| formula | symmetry | system | functional | result |
|---|---|---|---|---|
| CaNbN2 | R-3m | - | r²SCAN | formation energy -1.38 eV per atom |
| Sr4Bi2O | I4mm | selenium on the bismuth site | derived from HSE06, and from a hydrogen-like model (on r²SCAN+rVV10's band mass), and from the study of a defect (r²SCAN+rVV10, against HSE06's band edges) | formation energy of ionised Se at the conduction-band bottom 0.83 eV |